DFT results

Within DFT-PBEsol, cubic ZrFeRhIn [F-43m] is found to have a lowest ω_opt(Γ) (< 0 if imaginary) of 189.0 cm^-1.
Within DFT-r2SCAN, trigonal AgAlS2 [P3m1] (uniaxial strain ε = +1% along [11-20]) is found to have a ΔE vs. the undeformed cell of 0.586 meV/atom and a uniaxial stress (tension positive) of 1.085 GPa.